DFT results

r²SCAN+rVV10 predicts that Ti2Pt3Se10 (No. 164) has a density of states within about 0.4 eV of the Fermi energy of 0.253 states/eV per atom.
LDA gives Mo7CrN8 (Cm) a density of states within about 0.4 eV of the Fermi energy of 0.440 states/eV per atom.
GGA-PBE gives Ca3MnReSe7 (No. 107) a density of states within about 0.4 eV of the Fermi energy of 0.485 states/eV per atom, a spin polarisation in the vicinity of the Fermi level of 0.27 % and a highest spin moment of any atom of 3.799 μ_B.
r²SCAN gives Co5Pd3Si2Ge2 (Pmm2) a density of states within about 0.4 eV of the Fermi energy of 0.601 states/eV per atom, a spin polarisation in the vicinity of the Fermi level of -10.03 % and a highest spin moment of any atom of 1.394 μ_B.
LDA predicts that TiTaNbCo9 (No. 99) has a density of states within about 0.4 eV of the Fermi energy of 1.153 states/eV per atom.
LDA gives Ti4Ni4GeSi3 (No. 6) (+2.25% shear deformation between [010] and [001]) a density of states within about 0.4 eV of the Fermi energy of 0.504 states/eV per atom, an elastic strain energy of 2.347 meV atom⁻¹ and a shear stress of 2.666 GPa.
LDA predicts that FeNiB2 (No. 74) has a density of states within about 0.4 eV of the Fermi energy of 0.523 states/eV per atom, a spin polarisation in the vicinity of the Fermi level of -33.24 % and a highest spin moment of any atom of 0.768 μ_B.
GGA-PBEsol predicts that Ta3Nb4Ru7 (No. 99) ((001) plane strained biaxially by +2.25%) has a density of states within about 0.4 eV of the Fermi energy of 1.033 states/eV per atom.
GGA-PBEsol predicts that HfNi6Ge3Si3 (No. 187) ((0001) plane strained biaxially by -2.25%) has a density of states within about 0.4 eV of the Fermi energy of 0.577 states/eV per atom, an elastic strain energy of 15.17 meV atom⁻¹ and a mean biaxial stress (tension positive) of -8.490 GPa.
r²SCAN+rVV10 predicts that Ni5Au7AgIn3 (Amm2) has a density of states within about 0.4 eV of the Fermi energy of 0.577 states/eV per atom.
GGA-PBE predicts that Ti2TaNbO8 (C2/m) has a density of states within about 0.4 eV of the Fermi energy of 0.478 states/eV per atom and a spin polarisation in the vicinity of the Fermi level of 41.47 %.
LDA gives TiZr2Ta5Si4 (No. 35) (-3% uniaxial deformation along [010]) a density of states within about 0.4 eV of the Fermi energy of 0.572 states/eV per atom and a stress along the uniaxial loading direction (positive for tension) of -9.814 GPa.